Computed values

Formula & Symmetry & System & Theory & Lattice strain Δd/d_0 of the (110) planes [%] \\
\hline
alpha-MoSi2 & I4/mmm, no. 139 & +0.75% biaxial strain in the (110) plane & DFT (PBE) & -0.257 \\
SSiZr & P4/nmm, no. 129 & -0.8% biaxial strain in the (110) plane & DFT (PBEsol) & 0.325 \\
In2PAs & P-4m2 & +1.6% biaxial strain in the (110) plane & DFT (PBEsol) & -1.773 \\
Ba2O6PbZr & P4/mmm, no. 123 & -1% biaxial strain in the (110) plane & DFT (PBE) & 0.633 \\